4H-silicon carbide, oxygen–oxygen complex (Oᵢ–Oᵢ), 4H polytype, charge -1, spin 1/2, about C1 symmetry, nucleus: Si with 4 C at 1.86 to 1.90 Å, 1.86 Å from the atom with the most spin by HSE (remark: this charge is never the stable one; the isotropic part lacks core polarization) → A_iso(²⁹Si) 14.2 MHz, ²⁹Si anisotropic hyperfine parameter b (with A∥ = a + 2b) -2.06 MHz
gaseous BCl(NEt2)⁺, cation of: chloro(diethylamido)boron by ωB97M-V//ωB97X-D3(BJ) → GS spin multiplicity 1
diamond cubic Si in Fd-3m, Te on Si's site, charge +2, no free-carrier scattering by PBEsol (partly with r²SCAN force constants) + T-matrix and Boltzmann transport (remark: the same calculation in r2SCAN missed its lab check on dopants that give free carriers; rough, as it's largely extrapolated to long waves) → κ_lat(300 K) at a defect concentration of 1×10²¹ cm⁻³ 20.6 W m⁻¹ K⁻¹
V_N near the Si₃N₄/Al₀.₂₅Ga₀.₇₅N interface on the polar faces of Al₀.₂₅Ga₀.₇₅N, interface 2 between Al₀.₂₅Ga₀.₇₅N (N face, (0001̄)) and amorphous Si₃N₄, 4.0 Å into the Si₃N₄, 3 Si nearest neighbours by HSE (remark: one site in one model; not converged with the cell's size; this method missed its lab check) → Hubbard U of the defect level, U_eff, with q = +2 as the middle charge state -1.09 eV
monoclinic ZrO2 in P21/c, interstitial N, in the lowest form on its migration path by GGA-PBEsol (remark: not checked against measurements) → relaxation volume ΔV_rel of the +3 charge state, Fermi energy at the valence band edge 4.5 Å³, ΔV_rel (q = +3, EF = EC) 7.4 Å³
IrMg₃ in P6₃/mmc, crystal structure from r2SCAN by LAK → Sharvin conductance per unit area through the (0001) plane 0.488 ×10¹⁵ S/m², Sharvin conductance per unit area through the (101̄0) plane 0.443 ×10¹⁵ S/m², Sharvin conductance per unit area through the (112̄0) plane 0.442 ×10¹⁵ S/m², Sharvin conductance per unit area through the (101̄1) plane 0.490 ×10¹⁵ S/m²
dissociation of adsorbed CH₂NCH₂ into adsorbed CH₂N and CH₂ on the Si-terminated NiSi₂(111) surface by RPBE//rev-vdW-DF2 → energy barrier for the surface reaction from the adsorbed initial state 1.20 eV
amorphous InGaZnO4 of low density (5.24 g/cm³), In atom (bonded to 5 O at 2.05 to 2.22 Å), defect-free, quenched sample 6 by LAK on r²SCAN geometries (remark: such values missed their lab check, which had only other elements; a learned potential made the glass) → nuclear quadrupole interaction constant C_Q(¹¹⁵In) 153 MHz
one H2 molecule on free-standing graphene with a 21.8° tilt boundary of pentagons and heptagons, in its physisorption well by r²SCAN+rVV10 → largest shift in position of a sheet atom 0.02 Å, net spin magnetisation 0.00 μB
corundum (alumina), migration of the nitrogen interstitial, path: the lowest for long-range travel, charge +3 by GGA-PBEsol (remark: depends on the cell's size; not checked against measurements) → lowest principal value of the elastic dipole difference, saddle point minus orientation-averaged ground state (positive = expansive) -5.2 eV, middle eigenvalue of ΔP = P_saddle − ⟨P_ground state⟩, with ⟨ ⟩ the average over orientations (positive for lattice expansion) 9.5 eV, largest principal value of the saddle-point elastic dipole tensor relative to the orientationally averaged ground-state dipole tensor (positive for lattice expansion) 20.1 eV
NH₂(ads) on clean Cu(100), molecular adsorption, coverage 0.99 nm⁻² by r²SCAN+rVV10 → energy cost of deforming the surface to its adsorbed geometry 0.13 eV, deformation energy of the adsorbate 0.02 eV, adsorbate-surface interaction energy E_int at the adsorbed geometry -3.02 eV, nonlocal correlation contribution to the adsorption energy (dispersion) -0.14 eV, zero-point vibrational energy difference upon adsorption 0.19 eV, highest harmonic vibrational frequency of the adsorbate 3545 cm⁻¹
RP Sr₃Ti₂O₇, (001) film at +3% biaxial strain, space group Cmc21 by r²SCAN+rVV10 (remark: not checked against measurements) → avg. bond distance for Sr 2.696 Å, shortest Sr–X bond (X = any bonded atom) 2.449 Å, effective number of nearest neighbors around Sr 9.2, greatest distance of any Sr atom from its ideal site 0.14 Å, avg. bond distance for Ti 1.953 Å, shortest Ti–X bond (X = any bonded atom) 1.890 Å
amorphous SiO2 with 4.1 OH per nm², etch step (*O)3SiF + CF2(g) → (*O)2SiF-CF2-*O (CF2 inserting into the Si-O back bond), at a site with one Si that starts bonded to F at 1.56, O at 1.61, O at 1.62 and O at 1.63 Å, whose 1.61 Å bond breaks, 1.45 nm² cell by r²SCAN+rVV10 (remark: one patch of a glass that a learned potential made; one site of one small amorphous model; the surface is metastable, as it has a lower form; so low a frequency is only rough) → lower limit for the imaginary reaction-coordinate frequency of the activated complex 55 cm⁻¹
I41/amd TiO₂ (anatase) as a freestanding (101) slab 6 cation layers thick, 2×1 lateral cell, bare surfaces by r²SCAN+rVV10 (remark: not checked against measurements) → surface stress σs parallel to the 7.55 Å side of the cell (+ tensile, − compressive) 2.33 N/m, surface stress σs perpendicular to the 7.55 Å cell vector (negative if compressive) 0.46 N/m, surface shear stress magnitude along the 7.55 Å cell vector 0.00 N/m
[Zn(H₃SiO₄)(OH)(H₂O)₄](aq), octahedral, singlet, ligand bound by 1 O, protonated at O ×3; ligand, in any protonation state: silicate by ωB97M-V/SMD//B3LYP-D4 with no outer waters → highest occupied molecular orbital (HOMO) energy -9.976 eV, LUMO energy level (E_LUMO, potentially a diffuse state) 0.443 eV, continuum solvation free energy ΔG_solv -202.4 kJ mol⁻¹, μ 11.97 D
GaAl7N8 in Cm, Y on Ga's site, an ordered alloy, with the pure elements as reservoirs by rev-vdW-DF2 with HSE06 band edges (remark: not checked against measurements) → formation energy (EF = Eg/2) -0.33 eV, q minimizing the formation energy E_f(q) at EF = Eg/2 above the VBM 0.00 e